First-principles data

[r2SCAN] Y₄Pt₃Au (Pmm2): mean Bader atomic volume of yttrium = 15.3 Å3, mean Bader atomic volume of platinum = 29.8 Å3, mean Bader atomic volume of gold = 29.6 Å3
[r2SCAN] Zr₄CrBi₂ (I4/mcm): mean Bader atomic volume of zirconium = 17.9 Å3, mean Bader atomic volume of chromium = 20.3 Å3, mean Bader atomic volume of bismuth = 39.1 Å3
[r2SCAN] SrAg₄Sn₂ (P4₂/mnm): mean Bader atomic volume of strontium = 20.0 Å3, mean Bader atomic volume of silver = 21.2 Å3, mean Bader atomic volume of tin = 27.4 Å3
[r2SCAN] LaIrF₆ (Fm3̄m): mean Bader atomic volume of lanthanum = 19.7 Å3, mean Bader atomic volume of iridium = 14.2 Å3, mean Bader atomic volume of fluorine = 16.5 Å3